crystal  symmetry  system  method  result
monoclinic HfO2  P21/c  +1% biaxial strain in the (010) plane, other dimensions held  DFT (LDA)  hole mass (harmonic mean over directions) 2.304 m_e
ordered Ge0.125Si0.875C  P3m1  -2.25% uniaxial strain along [0001]  DFT (PBE)  hole mass (harmonic mean over directions) 0.760 m_e; energy relative to the unstrained cell 9.001 meV/atom; uniaxial stress, positive in tension -11.99 GPa